Mo2SeS3, 2D form, uniaxial ε = -0.8% along the shortest lattice translation / PBEsol / conduction band minimum below the vacuum level 4.02 eV
PtO2, 2D form / LDA / conduction band minimum below the vacuum level 5.46 eV
GaS, 2D form / PBE / conduction band minimum below the vacuum level 3.85 eV
SnSSe, 2D form, using the PtSSe cell parameters / LDA / conduction band minimum below the vacuum level 5.16 eV
NbS2Cl2, 2D form, using the NbS2Br2 cell parameters / PBEsol / conduction band minimum below the vacuum level 4.07 eV
GaInTe2, 2D form / PBE+D3 (remark: doubtful) / conduction band minimum below the vacuum level 4.04 eV
GaTe, 2D form, uniaxially strained in-plane by +3%, normal to a shortest lattice vector / HSE06 / conduction band minimum below the vacuum level 3.61 eV
GeSSe, sheet, -2.4% uniaxial strain in its plane, at right angles to a shortest lattice vector / r2SCAN (remark: doubtful) / conduction band minimum below the vacuum level 5.69 eV